{"formula": "a single Ti adatom on Mo(211)", "xc": "r²SCAN+rVV10", "remark": "the program warned about an electronic state; the slab's magnetism may be an artefact", "energy change on exchange with a surface atom [eV]": 0.035}
{"formula": "amorphous indium gallium zinc oxide with an atomic ratio of In:Ga:Zn = 1:4:1", "case": "O atom (of a hydroxyl; neighbours Ga at 1.97 Å (which has 5 O), Ga at 2.08 Å (5 O), Ga at 2.11 Å (5 O); H at 0.990 Å; 0.99 Å from the defect) at interstitial H (charge -1; as a hydroxyl; nearest metals Ga at 2.3 Å, Ga at 2.5 Å, Ga at 2.5 Å, Ga at 2.6 Å and Ga at 2.7 Å)", "xc": "r2SCAN", "remark": "not checked against measurements; a learned potential made the glass; it may ionize in a larger cell; metals trap two of the electrons, and in HSE06 such forms are almost never as stable as charge +1; without the cell's charged background, about 0.2 eV higher per unit of positive charge; with the core hole its sign may differ", "initial-state O 1s binding-energy shift (relative to its element's mean in the defect-free film) [eV]": 0.73, "initial-state O 1s binding-energy shift (relative to the same atom without the defect) [eV]": 1.12}
{"formula": "baddeleyite (ZrO2)", "case": "Nb_Zr–La_Zr complex, lowest-energy configuration for each charge state", "xc": "HSE06", "remark": "the pair may not be bound; the supercell may bias an open shell's anisotropy; not checked against measurements", "slope of the formation energy with tensile biaxial strain in the (001) plane (charge -2, Fermi level at the valence band top) [meV/%]": -332, "slope of the formation energy with tensile strain under uniaxial stress along [100] (charge -2, Fermi level at the valence band top) [meV/%]": -153}
{"formula": "(CH3)3CNH2(ads) → CH3C(CH2)(CH3)NH2(ads) + H(ads) on MeCp-covered Rh(111) (1.9 MeCp/nm²)", "case": "supercell area of 1.57 nm²", "xc": "harmonic transition-state theory on RPBE//rev-vdW-DF2", "remark": "may be too fast, as any rise to the separated fragments isn't counted; the reactant is unbound in this method, so this means little", "log10 of the forward rate constant in s⁻¹ (200 °C)": 1.1, "log10 of the forward rate constant in s⁻¹ (300 °C)": 3.1, "log10 of the forward rate constant in s⁻¹ (400 °C)": 4.5}
{"formula": "Pd2Si", "sg": "P-62m", "case": "W on Pd's site, the lowest of the inequivalent sites", "xc": "r2SCAN", "Bader charge of W [e]": 0.65, "magnetic moment of W [μB]": 0, "relaxation volume [Å³]": 1.5, "shortest W-Si distance [Å]": 2.61, "shortest W-Pd distance [Å]": 2.81}
{"formula": "C-type Y2O3", "case": "Ge_Y–Al_Y complex, charge +1, on the Y site with 6 O at 2.28 Å and the Y site with 6 O at 2.25 to 2.33 Å, atom: O with 1 Ge at 1.78 Å and 2 Y at 2.37 to 2.38 Å, 1.8 Å from the defect", "xc": "HSE06 ΔSCF on r²SCAN geometries", "remark": "such values missed their lab check", "core-level O 1s binding-energy shift (relative to the perfect crystal) [eV]": 0.85}
{"formula": "SiO2 α-quartz (0001) surface with 9.7 geminal SiOH per square nanometre after addition of 2.8 HCl per square nanometre", "case": "one impact of a neutral 50 eV Ar atom, incident along the normal, on a line that passes 1.88 Å from Cl 2.1 Å above the top and 0.48 Å from H 0.6 Å above the top, slab at 0 K, depths below the host's highest atom, negative above it", "xc": "r²SCAN molecular dynamics", "remark": "the total energy wasn't well conserved; one trajectory, not a mean", "gain in potential energy (at 0.8 fs) [eV]": -0.01, "gain in potential energy (at 5 fs) [eV]": 0.03, "gain in potential energy (at 9.2 fs) [eV]": 0.40, "gain in potential energy (at 13.4 fs) [eV]": 1.80, "gain in potential energy (at 17.6 fs) [eV]": 4.05, "gain in potential energy (at 22 fs) [eV]": 5.03}
{"formula": "thermal ALD of ZrSi2 on Si-terminated ZrSi2(021) (axes c < a < b) from Zr(N(CH3)2)4, then SiH4, then H2", "case": "doses: 10 Pa for 2 s then 100 Pa for 10 s then 100 Pa for 10 s, with 5 s purges", "xc": "a mean-field microkinetic model on optB88-vdW//rev-vdW-DF2 (worse than guessing on published processes)", "remark": "this model missed its lab check; growth from the precursor alone may be false; the model has no sink for the precursor's carbon, so any that stays limits growth; no growth of ZrSi2, with solid Si3N4 favoured; that may be false, as this functional puts deposition too far uphill; not yet steady", "net Si growth per cycle (100 °C) [atoms/nm²]": 0.00, "net Zr growth per cycle (100 °C) [atoms/nm²]": 0.00}